First-principles data

Compound & Case & Theory & Remark & Result \\
\hline
amorphous In-Zn oxide (In:Zn = 2:1) & O atom (bonded to 3 In and 1 Zn; 3.17 Å from the defect) at an O vacancy holding one H (charge -1; as H on metal; the missing O was bonded to 2 In and 2 Zn; nearest metals Zn at 2.1 Å, Zn at 2.2 Å, In at 2.5 Å, In at 2.5 Å and In at 3.2 Å) & HSE06 on r2SCAN geometries & such values missed their lab check; a learned potential made the glass; the structure isn't a minimum in HSE06; it may ionize in a larger cell; metals trap two of the electrons, and in HSE06 such forms are almost never as stable as charge +1; includes a lasting rearrangement of the glass & ¹⁷O QCC (C_Q) 2.41 MHz \\
amorphous phase of In-Ga-Zn-O with 3:1:1 cation stoichiometry & O atom (bonded to 4 In; 3.19 Å from the defect) at an O vacancy (charge 0; the missing O was bonded to 2 In, 1 Ga and 1 Zn; nearest metals Ga at 1.4 Å, In at 2.0 Å, In at 2.2 Å, Zn at 2.6 Å and Ga at 3.2 Å) & LAK on r2SCAN geometries & such values missed their lab check; a learned potential made the glass; it may ionize in a larger cell & ¹⁷O QCC (C_Q) -2.23 MHz \\
In-Zn-O in the amorphous phase (In:Zn at. ratio 1:3) & O atom (neighbours Zn at 1.95 Å (which has 5 O), Zn at 2.00 Å (4 O), In at 2.11 Å (5 O), In at 2.28 Å (5 O); 3.44 Å from the defect) at an O vacancy holding one H (charge -1; as H on metal; the missing O was bonded to 1 In and 3 Zn; nearest metals Zn at 1.9 Å, Zn at 2.0 Å, Zn at 2.1 Å, In at 2.2 Å and Zn at 3.1 Å) & LAK on r2SCAN geometries & such values missed their lab check; a learned potential made the glass; it may ionize in a larger cell; metals trap two of the electrons, and in HSE06 such forms are almost never as stable as charge +1 & ¹⁷O QCC (C_Q) 1.81 MHz; EFG tensor asymmetry 0.31 \\
amorphous phase of In-Ga-Zn-O with 1:4:1 cation stoichiometry & O atom (bonded to 3 Ga; 3.12 Å from the defect) at an O vacancy (charge 0; the missing O was bonded to 1 In and 3 Ga; nearest metals Ga at 1.5 Å, Ga at 2.0 Å, Ga at 2.4 Å, In at 2.5 Å and Ga at 3.2 Å) & r²SCAN & such values missed their lab check; a learned potential made the glass & ¹⁷O QCC (C_Q) 4.66 MHz; EFG tensor asymmetry 0.35 \\